Formula & Space group & Functional & Magnetization M [μ_B/atom] \\
\hline
tetragonal vanadium rhenium boride (VReB$_2$) & I4$_1$md, tetragonal & r2SCAN & 0.0 \\
tetragonal Ga$_2$AuIr$_8$Ta$_9$Si$_7$ & I$\bar{4}$m2, tetragonal & r2SCAN & 0.0 \\
Ca2Pt9Ga8 & R-3m & r2SCAN & 0.0 \\
UMoO6 & P4/nmm, tetragonal & r2SCAN & 0.0 \\
orthorhombic thallium radium selenide (Tl$_4$RaSe$_7$) & Pmn2$_1$, orthorhombic & r2SCAN & 0.0 \\
titanite-type CaSi$_2$O$_5$ & C2/c, monoclinic & r2SCAN & 0.0 \\
Sn2P2S6 & Cmc21 & HSEsol & 0.0 \\
rhombohedral calcium yttrium oxide (Ca$_3$YO$_4$) & R$\bar{3}$m, rhombohedral & r2SCAN & 0.0 \\
trigonal AlFe$_4$Mn$_3$V$_2$Si$_2$ & P$\bar{3}$m1, trigonal & r2SCAN & 0.0 \\
BiSnSe2 & R-3m & r2SCAN+rVV10 & 0.0 \\
cubic scandium mercury oxide (Sc$_3$HgO) & Pm$\bar{3}$m, cubic & r2SCAN & 0.0 \\
rhombohedral GaZnAsS & R3m, rhombohedral & r2SCAN+rVV10 & 0.0 \\
BaCd2Sb2 & P-3m1 & r2SCAN & 0.0 \\
willemite-II Si3N4 & I-43d & r2SCAN & 0.0 \\
cubic magnesium thioaluminate (MgAl$_2$S$_4$) & I$\bar{4}$3d, cubic & r2SCAN & 0.0 \\
orthorhombic lead bismuth selenide (Pb$_{12}$Bi$_2$Se$_{15}$) & Cmcm, orthorhombic & r2SCAN+rVV10 & 0.0 \\
orthorhombic Al$_3$Ga$_2$Ge$_{10}$P$_5$ & Pmm2, orthorhombic & r2SCAN & 0.0 \\
monoclinic CaGeSe$_2$ & Pm, monoclinic & r2SCAN+rVV10 & 0.0 \\
rhombohedral MgHg$_6$ intermetallic & R$\bar{3}$, rhombohedral & r2SCAN & 0.0 \\
Rb2RuAs2 & Ibam & r2SCAN & 0.0 \\
NaNbO2 & P-6m2 & r2SCAN & 0.0 \\
cubic magnesium tin antimonide (Mg$_7$Sn$_2$Sb$_2$) & Fd$\bar{3}$m, cubic & r2SCAN+rVV10 & 0.0 \\
cubic AuAt & F$\bar{4}$3m, cubic & r2SCAN+rVV10 & 0.0 \\
monoclinic cadmium arsenide (CdAs$_4$) & P2$_1$/c, monoclinic & r2SCAN+rVV10 & 0.0 \\
hexagonal Mg$_7$Ga$_3$ intermetallic & P6$_3$mc, hexagonal & r2SCAN & 0.0 \\
monoclinic TaCaSbO$_6$ & P2/c, monoclinic & HSE06 & 0.0 \\
cubic Ga$_6$Mg$_{16}$BaK$_8$F$_{48}$ & Fm$\bar{3}$m, cubic & r2SCAN & 0.0 \\
tetragonal Y$_4$CaAs$_4$Te & I4/m, tetragonal & r2SCAN & 0.0 \\
orthorhombic cesium strontium oxide (Cs$_2$SrO$_2$) & Pbcn, orthorhombic & r2SCAN & 0.0 \\
monoclinic sodium nickel carbide (Na$_2$NiC$_4$) & C2/m, monoclinic & HSE06 & 0.0 \\
tetragonal mercury indium telluride (HgIn$_2$Te$_4$) & P$\bar{4}$2m, tetragonal & r2SCAN+rVV10 & 0.0 \\
SnGeTe2 & Cm & r2SCAN & 0.0 \\